Simulation summary

According to r2SCAN+rVV10, the Cmcm VB(111)/R3m KBrO₃(112̄0) interface (remark: this method failed a lab check: work of separation) has a W_sep of 5.36 J/m². At the r2SCAN+rVV10 with HSE06 band edges level, an I4/mmm MoSi₂(101) contact on R3̄ MgPSe₃(0001) (remark: this method failed a lab check: a barrier's change between two metals on one substrate) shows an electron barrier height of 1.04 eV and a hole barrier height of 1.96 eV.